{"formula": "ZrAl₃ZnN₅", "sg": "P2₁, No. 4", "xc": "Boltzmann equation in the hybrid HSE06", "wave-like tunneling fraction of κL at 300 K from the Boltzmann transport equation with HSE06 [%]": 0.96, "HSE06 Boltzmann-transport lattice thermal conductivity anisotropy (highest/lowest direction) at 300 K": 1.20, "phonon thermal conductivity κph in the direction where it is lowest, from the Boltzmann equation with HSE06 at 300 K [W/(m·K)]": 23.63, "HSE06-BTE average phonon linewidth normalized by frequency at 300 K [%]": 0.62, "average lattice thermal conductivity at 300 K (HSE06) [W/(m·K)]": 25.4}
{"formula": "stannite HgCu₂GeS₄", "xc": "Boltzmann equation in the hybrid HSE06", "wave-like tunneling fraction of κL at 300 K from the Boltzmann transport equation with HSE06 [%]": 5.87, "HSE06 anisotropy ratio (max/min) of the lattice thermal conductivity at 300 K": 1.6, "lowest principal lattice thermal conductivity κ_lat at T = 300 K with the HSE06 hybrid functional [W/(m·K)]": 1.50, "mean relative phonon linewidth at 300 K (HSE06) [%]": 3.6, "mean phonon thermal conductivity at 300 K from Boltzmann transport with the HSE06 hybrid functional [W/(m·K)]": 2.08}
{"formula": "PtSnO4", "sg": "P2/c", "xc": "Boltzmann equation in the hybrid HSE06", "wave-like tunneling fraction of κL at 300 K from the Boltzmann transport equation with HSE06 [%]": 0.48, "HSE06 Boltzmann-transport lattice thermal conductivity anisotropy (highest/lowest direction) at 300 K": 1.54, "phonon thermal conductivity κph in the direction where it is lowest, from the Boltzmann equation with HSE06 at 300 K [W/(m·K)]": 32.62, "HSE06-BTE average phonon linewidth normalized by frequency at 300 K [%]": 0.49, "average lattice thermal conductivity at 300 K (HSE06) [W/(m·K)]": 40.0}
{"formula": "6H-GaP", "sg": "P63mc", "measured": "GaP (zincblende, F-43m): thermal conductivity = 110 W/(m K) (298 K)", "xc": "Boltzmann equation in the hybrid HSE06", "wave-like tunneling fraction of κL at 300 K from the Boltzmann transport equation with HSE06 [%]": 0.22, "HSE06 Boltzmann-transport lattice thermal conductivity anisotropy (highest/lowest direction) at 300 K": 1.35, "phonon thermal conductivity κph in the direction where it is lowest, from the Boltzmann equation with HSE06 at 300 K [W/(m·K)]": 73.62, "HSE06-BTE average phonon linewidth normalized by frequency at 300 K [%]": 0.53, "average lattice thermal conductivity at 300 K (HSE06) [W/(m·K)]": 90.8}
{"formula": "AgNiCoO4", "sg": "Pnma", "xc": "Boltzmann equation in the hybrid HSE06", "wave-like tunneling fraction of κL at 300 K from the Boltzmann transport equation with HSE06 [%]": 4.00, "mean relative phonon linewidth at 300 K (HSE06) [%]": 2.0}
{"formula": "GaCo₄LiO₈", "sg": "R-3m, No. 166", "xc": "Boltzmann equation in the hybrid HSE06", "wave-like tunneling fraction of κL at 300 K from the Boltzmann transport equation with HSE06 [%]": 1.16, "HSE06 Boltzmann-transport lattice thermal conductivity anisotropy (highest/lowest direction) at 300 K": 1.04, "phonon thermal conductivity κph in the direction where it is lowest, from the Boltzmann equation with HSE06 at 300 K [W/(m·K)]": 60.29, "HSE06-BTE average phonon linewidth normalized by frequency at 300 K [%]": 0.30, "average lattice thermal conductivity at 300 K (HSE06) [W/(m·K)]": 61.1}
{"formula": "CdMgSi₂As₄", "sg": "I-4, No. 82", "xc": "Boltzmann equation in the hybrid HSE06", "wave-like tunneling fraction of κL at 300 K from the Boltzmann transport equation with HSE06 [%]": 0.68, "HSE06 anisotropy ratio (max/min) of the lattice thermal conductivity at 300 K": 1.1, "lowest principal lattice thermal conductivity κ_lat at T = 300 K with the HSE06 hybrid functional [W/(m·K)]": 9.70, "mean relative phonon linewidth at 300 K (HSE06) [%]": 0.7, "mean phonon thermal conductivity at 300 K from Boltzmann transport with the HSE06 hybrid functional [W/(m·K)]": 10.54}
{"formula": "Sm₂GeO₅", "sg": "C2/c, No. 15", "xc": "Boltzmann equation in the hybrid HSE06", "wave-like tunneling fraction of κL at 300 K from the Boltzmann transport equation with HSE06 [%]": 16.04, "HSE06 Boltzmann-transport lattice thermal conductivity anisotropy (highest/lowest direction) at 300 K": 1.11, "phonon thermal conductivity κph in the direction where it is lowest, from the Boltzmann equation with HSE06 at 300 K [W/(m·K)]": 2.51, "mean relative phonon linewidth at 300 K (HSE06) [%]": 2.3, "average lattice thermal conductivity at 300 K (HSE06) [W/(m·K)]": 2.65}
{"formula": "VS", "sg": "P6₃/mmc, No. 194", "xc": "Boltzmann equation in the hybrid HSE06", "wave-like tunneling fraction of κL at 300 K from the Boltzmann transport equation with HSE06 [%]": 1.00, "HSE06-BTE average phonon linewidth normalized by frequency at 300 K [%]": 0.70}
{"formula": "Ba2Cu3O5", "sg": "Cmmm", "xc": "Boltzmann equation in the hybrid HSE06", "wave-like tunneling fraction of κL at 300 K from the Boltzmann transport equation with HSE06 [%]": 8.40, "mean relative phonon linewidth at 300 K (HSE06) [%]": 2.7}
{"formula": "Lu₂GeO₅", "sg": "C2/c, No. 15", "xc": "Boltzmann equation in the hybrid HSE06", "wave-like tunneling fraction of κL at 300 K from the Boltzmann transport equation with HSE06 [%]": 12.84, "HSE06 Boltzmann-transport lattice thermal conductivity anisotropy (highest/lowest direction) at 300 K": 1.38, "phonon thermal conductivity κph in the direction where it is lowest, from the Boltzmann equation with HSE06 at 300 K [W/(m·K)]": 2.67, "HSE06-BTE average phonon linewidth normalized by frequency at 300 K [%]": 2.22, "average lattice thermal conductivity at 300 K (HSE06) [W/(m·K)]": 3.15}
{"formula": "NiCo2(AsO4)2", "sg": "P21/c", "xc": "Boltzmann equation in the hybrid HSE06", "wave-like tunneling fraction of κL at 300 K from the Boltzmann transport equation with HSE06 [%]": 9.00, "HSE06-BTE average phonon linewidth normalized by frequency at 300 K [%]": 2.40}
{"formula": "BeMgS₂", "sg": "Pca2₁, No. 29", "xc": "Boltzmann equation in the hybrid HSE06", "wave-like tunneling fraction of κL at 300 K from the Boltzmann transport equation with HSE06 [%]": 2.72, "HSE06 Boltzmann-transport lattice thermal conductivity anisotropy (highest/lowest direction) at 300 K": 1.20, "lowest principal lattice thermal conductivity κ_lat at T = 300 K with the HSE06 hybrid functional [W/(m·K)]": 15.5, "HSE06-BTE average phonon linewidth normalized by frequency at 300 K [%]": 0.62, "mean phonon thermal conductivity at 300 K from Boltzmann transport with the HSE06 hybrid functional [W/(m·K)]": 16.67}
{"formula": "SnCuY₃S₇", "sg": "P6₃, No. 173", "xc": "Boltzmann equation in the hybrid HSE06", "wave-like tunneling fraction of κL at 300 K from the Boltzmann transport equation with HSE06 [%]": 16.89, "HSE06 anisotropy ratio (max/min) of the lattice thermal conductivity at 300 K": 1.2, "lowest principal lattice thermal conductivity κ_lat at T = 300 K with the HSE06 hybrid functional [W/(m·K)]": 1.15, "mean relative phonon linewidth at 300 K (HSE06) [%]": 2.3, "mean phonon thermal conductivity at 300 K from Boltzmann transport with the HSE06 hybrid functional [W/(m·K)]": 1.25}
{"formula": "BiCs₂Sb", "sg": "P2₁/c, No. 14", "xc": "Boltzmann equation in the hybrid HSE06", "wave-like tunneling fraction of κL at 300 K from the Boltzmann transport equation with HSE06 [%]": 20.86, "HSE06 Boltzmann-transport lattice thermal conductivity anisotropy (highest/lowest direction) at 300 K": 1.88, "phonon thermal conductivity κph in the direction where it is lowest, from the Boltzmann equation with HSE06 at 300 K [W/(m·K)]": 0.21, "HSE06-BTE average phonon linewidth normalized by frequency at 300 K [%]": 4.51, "average lattice thermal conductivity at 300 K (HSE06) [W/(m·K)]": 0.29}
{"formula": "ZnTeO₄", "sg": "P2/c, No. 13", "xc": "Boltzmann equation in the hybrid HSE06", "wave-like tunneling fraction of κL at 300 K from the Boltzmann transport equation with HSE06 [%]": 6.48, "HSE06 Boltzmann-transport lattice thermal conductivity anisotropy (highest/lowest direction) at 300 K": 1.63, "phonon thermal conductivity κph in the direction where it is lowest, from the Boltzmann equation with HSE06 at 300 K [W/(m·K)]": 3.67, "HSE06-BTE average phonon linewidth normalized by frequency at 300 K [%]": 1.95, "average lattice thermal conductivity at 300 K (HSE06) [W/(m·K)]": 4.5}
{"formula": "CaRuO4", "sg": "Pbcn", "xc": "Boltzmann equation in the hybrid HSE06", "wave-like tunneling fraction of κL at 300 K from the Boltzmann transport equation with HSE06 [%]": 17.14, "mean relative phonon linewidth at 300 K (HSE06) [%]": 3.6}
{"formula": "Mn2GeO4", "sg": "Pbam", "xc": "Boltzmann equation in the hybrid HSE06", "wave-like tunneling fraction of κL at 300 K from the Boltzmann transport equation with HSE06 [%]": 7.00, "HSE06-BTE average phonon linewidth normalized by frequency at 300 K [%]": 2.50}
{"formula": "GaRbCs₂OS₂", "sg": "P2₁/c, No. 14", "xc": "Boltzmann equation in the hybrid HSE06", "wave-like tunneling fraction of κL at 300 K from the Boltzmann transport equation with HSE06 [%]": 39.32, "HSE06 Boltzmann-transport lattice thermal conductivity anisotropy (highest/lowest direction) at 300 K": 1.17, "phonon thermal conductivity κph in the direction where it is lowest, from the Boltzmann equation with HSE06 at 300 K [W/(m·K)]": 0.33, "HSE06-BTE average phonon linewidth normalized by frequency at 300 K [%]": 6.55, "average lattice thermal conductivity at 300 K (HSE06) [W/(m·K)]": 0.36}
{"formula": "Zn₄OS₃", "sg": "P-43m, No. 215", "xc": "Boltzmann equation in the hybrid HSE06", "wave-like tunneling fraction of κL at 300 K from the Boltzmann transport equation with HSE06 [%]": 1.68, "HSE06 Boltzmann-transport lattice thermal conductivity anisotropy (highest/lowest direction) at 300 K": 1.00, "phonon thermal conductivity κph in the direction where it is lowest, from the Boltzmann equation with HSE06 at 300 K [W/(m·K)]": 21.01, "HSE06-BTE average phonon linewidth normalized by frequency at 300 K [%]": 2.39, "average lattice thermal conductivity at 300 K (HSE06) [W/(m·K)]": 21.0}
{"formula": "MnCO₃", "sg": "P2/c, No. 13", "xc": "Boltzmann equation in the hybrid HSE06", "wave-like tunneling fraction of κL at 300 K from the Boltzmann transport equation with HSE06 [%]": 11.29, "mean relative phonon linewidth at 300 K (HSE06) [%]": 3.4}
{"formula": "ordered In₀.₅Ga₁.₅O₃", "sg": "Cm, No. 8", "xc": "Boltzmann equation in the hybrid HSE06", "wave-like tunneling fraction of κL at 300 K from the Boltzmann transport equation with HSE06 [%]": 14.49, "HSE06 Boltzmann-transport lattice thermal conductivity anisotropy (highest/lowest direction) at 300 K": 2.31, "phonon thermal conductivity κph in the direction where it is lowest, from the Boltzmann equation with HSE06 at 300 K [W/(m·K)]": 1.86, "HSE06-BTE average phonon linewidth normalized by frequency at 300 K [%]": 3.82, "average lattice thermal conductivity at 300 K (HSE06) [W/(m·K)]": 3}
{"formula": "V₂O₃F", "sg": "Cmcm, No. 63", "xc": "Boltzmann equation in the hybrid HSE06", "wave-like tunneling fraction of κL at 300 K from the Boltzmann transport equation with HSE06 [%]": 3.54, "mean relative phonon linewidth at 300 K (HSE06) [%]": 1.0}
{"formula": "MoCuBa₂O₆", "sg": "I4/mmm, No. 139", "xc": "Boltzmann equation in the hybrid HSE06", "wave-like tunneling fraction of κL at 300 K from the Boltzmann transport equation with HSE06 [%]": 7.73, "mean relative phonon linewidth at 300 K (HSE06) [%]": 2.8}